- melt-quenched amorphous Si0.91P0.09O2.04: r2SCAN with HSE06's shift (remark: a learned potential made the glass) theoretical Tauc gap 7.76 eV, RI at 633 nm 1.476
- melt-quenched amorphous S0.4Se0.29Ge0.16As0.15: r2SCAN with HSE06's shift (remark: a learned potential made the glass) RI at 1550 nm 2.294
- amorphous Sb33Ge32S35: r2SCAN with HSE06's shift (remark: a learned potential made the glass) RI at 1550 nm 4.196
- melt-quenched amorphous lanthanum zirconium oxynitride (La0.84Zr0.16O0.647N0.622): r2SCAN (remark: a learned potential made the glass) ε_s 27.6
- melt-quenched amorphous Ti0.55Ta0.45O2.23: r2SCAN (remark: a learned potential made the glass) ε_s 21.8
- melt-quenched amorphous Y0.71Si0.29O1.65: r2SCAN+rVV10 (remark: a learned potential made the glass) mass density 4.548 g/cm^3, E-modulus 107 GPa, average cation coordination 5.84, avg. bond length 2.177 Å, E_form -3.62 eV/atom
- melt-quenched amorphous Si0.77B0.23O1.89: r2SCAN+rVV10 (remark: a learned potential made the glass) mass density 2.151 g/cm^3, E-modulus 50.5 GPa, average cation coordination 3.76, avg. bond length 1.575 Å, E_form -2.87 eV/atom
- melt-quenched amorphous Si0.88La0.12O1.94: r2SCAN+rVV10 (remark: a learned potential made the glass) mass density 2.807 g/cm^3, E-modulus 66.2 GPa, average cation coordination 4.22, avg. bond length 1.760 Å, E_form -3.06 eV/atom
- amorphous Y60Hf40 oxynitride with 33% N: r2SCAN (remark: a learned potential made the glass) ε_s 23.1
- melt-quenched amorphous Si0.81Ge0.19Ox: r2SCAN (remark: a learned potential made the glass) ε_s 4.30
- melt-quenched amorphous InSnZnOx (In:Sn:Zn = 60:30:10): r2SCAN+rVV10 (remark: a learned potential made the glass) mass density 6.737 g/cm^3, E-modulus 109 GPa, average cation coordination 5.62, avg. bond length 2.120 Å, E_form -1.76 eV/atom
- melt-quenched amorphous As0.39Te0.37Sb0.16Ge0.08: r2SCAN with HSE06's shift (remark: a learned potential made the glass; this method failed a lab check: Tauc gap, between like materials) theoretical Tauc gap 0.549 eV
- melt-quenched amorphous Ge0.4Se0.39As0.21: r2SCAN+rVV10 (remark: a learned potential made the glass) mass density 4.732 g/cm^3, E-modulus 31.1 GPa, average coordination number 3.02, avg. bond length 2.457 Å, E_form -0.0699 eV/atom
- melt-quenched amorphous Hf0.51Si0.4Zr0.09Ox: r2SCAN with HSE06's shift (remark: a learned potential made the glass) theoretical Tauc gap 5.76 eV, RI at 633 nm 1.872
- amorphous Sb22Ge15Se63: r2SCAN with HSE06's shift (remark: a learned potential made the glass) RI at 1550 nm 2.772
- amorphous La45Si40Al15 oxynitride with 37% N: r2SCAN (remark: a learned potential made the glass) theoretical band gap (tail states included) 3.10 eV
- amorphous In52Al24Sn24 oxide: r2SCAN with HSE06's shift (remark: a learned potential made the glass) theoretical Tauc gap 2.49 eV, RI at 633 nm 2.017
- melt-quenched amorphous S0.58As0.32Ge0.1: r2SCAN with HSE06's shift (remark: a learned potential made the glass; this method failed a lab check: Tauc gap, between like materials) theoretical Tauc gap 2.13 eV
- melt-quenched amorphous S0.63Se0.23Ge0.14: r2SCAN with HSE06's shift (remark: a learned potential made the glass; this method failed a lab check: Tauc gap, between like materials) theoretical Tauc gap 2.21 eV
- melt-quenched amorphous Se0.45Sb0.19Ge0.18Te0.18: r2SCAN (remark: a learned potential made the glass) ε_s 19.3
- melt-quenched amorphous La0.5Al0.4Si0.1O1.55: a learned potential mass density 4.743 g/cm^3, total atomic number density 67.53 atoms/nm³, mean coordination of the cations 5.534
- melt-quenched amorphous Zr0.63Al0.37O1.81: r2SCAN with HSE06's shift (remark: a learned potential made the glass) theoretical Tauc gap 5.35 eV, RI at 633 nm 2.020
- melt-quenched amorphous Ta0.73Zr0.22Al0.05O2.34: r2SCAN (remark: a learned potential made the glass) ε_s 21.0
- melt-quenched amorphous Ti0.67Si0.21Hf0.12Ox: r2SCAN+rVV10 (remark: a learned potential made the glass) mass density 4.201 g/cm^3, E-modulus 112 GPa, average cation coordination 5.33, avg. bond length 1.910 Å, E_form -3.26 eV/atom
- melt-quenched amorphous Al0.55Hf0.45O1.72: r2SCAN with HSE06's shift (remark: a learned potential made the glass) theoretical Tauc gap 5.80 eV, RI at 633 nm 1.888
- amorphous Si17Ga6Te43.9Se33.1: HSE06 (remark: a learned potential made the glass) theoretical electronic gap not counting tail states 1.67 eV
- amorphous Sb42Ge5Te53: r2SCAN with HSE06's shift (remark: a learned potential made the glass) RI at 1550 nm 5.140
- melt-quenched amorphous Al0.61Sr0.17La0.14Nb0.08O1.5: r2SCAN with HSE06's shift (remark: a learned potential made the glass) theoretical Tauc gap 4.98 eV, RI at 633 nm 1.761
- amorphous Si90Zr10 oxynitride with 42% N: r2SCAN+rVV10 (remark: a learned potential made the glass) mass density 3.028 g/cm^3, E-modulus 147 GPa, average cation coordination 4.17, avg. bond length 1.743 Å, E_form -2.14 eV/atom
- amorphous Ge35Te40S25: r2SCAN+rVV10 (remark: a learned potential made the glass) mass density 4.595 g/cm^3, E-modulus 24.1 GPa, average coordination number 2.70, avg. bond length 2.497 Å, E_form -0.0694 eV/atom
- melt-quenched amorphous aluminum yttrium oxynitride (Al0.5Y0.5O0.93N0.38): r2SCAN (remark: a learned potential made the glass) ε_s 14.4
- amorphous Ge50Te33S17: r2SCAN+rVV10 (remark: a learned potential made the glass) mass density 5.024 g/cm^3, E-modulus 32.7 GPa, average coordination number 3.02, avg. bond length 2.589 Å, E_form -0.00911 eV/atom